Simulation summary

4H-tin(IV) sulfide, ultrathin sheet, thickness of 2 layers by PBE+D3(BJ) -> cleavage energy 0.33 J/m²
hcp strontium(10-10) surface, 7.2 Å thick by DFT-PBEsol -> mean distance to the nearest neighbour 4.069 Å, distance between the film's outermost nuclei 4.802 Å, shortest distance between two atoms 4.069 Å